{"compound": "trigonal LaIn₂Ge₂", "space_group": "P3̄m1, trigonal", "method": "DFT-r2SCAN", "Im ε_inter at ħω = 0.5 eV": 27, "Im ε_inter at ħω = 0.75 eV": 24, "Im ε_inter at ħω = 1 eV": 26, "Im ε_inter at ħω = 1.25 eV": 31, "Im ε_inter at ħω = 1.5 eV": 27, "Im ε_inter at ħω = 2 eV": 21}
{"compound": "orthorhombic Bi₂CuMnS₅", "space_group": "Cmc2₁, orthorhombic", "method": "DFT-r2SCAN", "on-site magnetic moment m_Cu [μ_B]": -0.11, "on-site magnetic moment m_Mn [μ_B]": 3.87}
{"compound": "orthorhombic SrSn₂Se₃", "space_group": "Pmc2₁, orthorhombic", "method": "r2SCAN+rVV10", "mean atomic volume [Å^3/atom]": 28.1}
{"compound": "orthorhombic SrZnS₂", "space_group": "Pnma, orthorhombic", "method": "r2SCAN shifted to the HSE06 gap", "refractive index n along [100] at λ = 589 nm": 2.25, "b-axis refractive index at 589 nm": 2.27, "refractive index at 589 nm for light polarized along c": 2.24}
{"compound": "monoclinic C₁₃H₁₂O₆", "space_group": "P2₁, monoclinic", "method": "r2SCAN+rVV10", "conduction-band density-of-states effective mass [m0]": 16, "CB effective density of states at 300 K [per cm³]": 1.6e+21, "spacing of the two lowest CBs [eV]": 0.00, "valence-band hole effective mass [m0]": 4.2, "DOS effective mass m*_DOS (holes) [m0]": 7.0, "effective density of states in the valence band at 300 K [per cm³]": 4.6e+20}
{"compound": "tetragonal Cu₁₅Au₄Ge", "space_group": "P4/mmm, tetragonal", "method": "DFT-r2SCAN", "unscreened Drude ħω_p [eV]": 7.15, "lowest bare plasma energy over all polarisations [eV]": 6.64, "Q_LSP (−ε′/ε″) at 633 nm": 1.2, "solar absorptance α_s (opaque) [%]": 22, "luminous transmittance of a 10 nm thick film [%]": 36, "width of the energy range where the principal components of Re ε differ in sign [eV]": 0.00}
{"compound": "monoclinic K₃ErCl₆", "space_group": "P2₁/c, monoclinic", "method": "r2SCAN+rVV10", "single-crystal elastic constant C11 [GPa]": 37.5, "single-crystal elastic constant C12 [GPa]": 16.1, "single-crystal elastic constant C13 [GPa]": 12.7, "single-crystal elastic constant C22 [GPa]": 32.4, "single-crystal elastic constant C23 [GPa]": 14.1, "single-crystal elastic constant C33 [GPa]": 28.2}
{"compound": "trigonal KHgCrF₆", "space_group": "P3̄1c, trigonal", "method": "r2SCAN+U", "size of the Cr NMR quadrupolar coupling C_Q [MHz]": 0.947, "highest-frequency Cr NQR line [MHz]": 0.474, "principal EFG component V_zz at the F site [×10²¹ V/m²]": -7.37, "η_Q(F)": 0.90}
{"compound": "monoclinic Tb₃Si₂S₈I", "space_group": "C2/c, monoclinic", "method": "DFT-r2SCAN", "K/μ": 2.38, "v_l [km/s]": 4.38, "shear wave velocity [km/s]": 2.27, "average elastic wave velocity v_m [km/s]": 2.54, "Debye temperature T_D [K]": 267, "minimal lattice thermal conductivity (k_min) [W/(m·K)]": 0.62}
{"compound": "rhombohedral CuTi₄S₈", "space_group": "R3̄m, rhombohedral", "method": "DFT-r2SCAN", "absorption cross section per unit volume of a small sphere in water from 400 to 700 nm [μm²/μm³]": 14, "absorption cross section per unit volume of a small sphere in water from 700 to 1350 nm [μm²/μm³]": 5.0}
{"compound": "monoclinic Rb₂Tl₃NpS₆", "space_group": "C2/m, monoclinic", "method": "r2SCAN+rVV10 shifted to the HSE06 gap", "calculated optical absorption onset relative to E_g [eV]": 0.41, "lowest photon energy with direct absorption coefficient α_dir ≥ 10 μm⁻¹ [eV]": 2.27, "direct optical absorption coefficient α at λ = 589 nm [per μm]": 0.50, "ideal solar conversion efficiency of a 0.5 micron thick PV cell without phonon-assisted absorption [%]": 17.4}
{"compound": "Tl2CrSnF6", "space_group": "Pmmn", "method": "r2SCAN+U", "number of electrons in occupied 6s states per Tl atom": 1.9, "centroid of the occupied Tl 6s PDOS (E_VBM = 0) [eV]": -5.31, "number of electrons in occupied 6p states per Tl atom": 0.5, "centroid of the occupied Tl 6p PDOS (E_VBM = 0) [eV]": -5.48, "number of electrons in occupied 3d states per Cr atom": 4.3, "centroid of the occupied Cr 3d PDOS (E_VBM = 0) [eV]": -1.70}
{"compound": "tetragonal La₂Rh₄CuSb₃", "space_group": "P4̄m2, tetragonal", "system": "121Sb Mössbauer effect", "method": "DFT-r2SCAN", "⟨δ⟩ relative to InSb [mm/s]": 2.08}
{"compound": "InGa2Ge2", "space_group": "I4/mmm", "method": "DFT-r2SCAN", "colour parameter L*": 88, "a*": -1, "CIELAB b*": -1, "CIELAB chroma C*": 1}
{"compound": "orthorhombic InAl₂N₃", "space_group": "Cmc2₁, orthorhombic", "method": "DFT-r2SCAN", "K_0 [GPa]": 186}
{"compound": "orthorhombic La₃Ni₃Cu", "space_group": "Cmcm, orthorhombic", "method": "DFT-r2SCAN", "orbital-resolved DOS at E_F for La 5d (eV⁻¹ per La atom)": 0.81, "orbital-resolved DOS at E_F for La 4f (eV⁻¹ per La atom)": 0.083, "orbital-resolved DOS at E_F for Ni 3d (eV⁻¹ per Ni atom)": 0.40, "orbital-resolved DOS at E_F for Cu 3d (eV⁻¹ per Cu atom)": 0.091}